DFT results

- Sr2Ag6ZnGa (space group C2/m, #12): DFT (r2SCAN) formation energy -0.16 eV atom⁻¹
- Ce2AmN3 (space group Immm, #71): DFT (r2SCAN) formation energy -1.56 eV atom⁻¹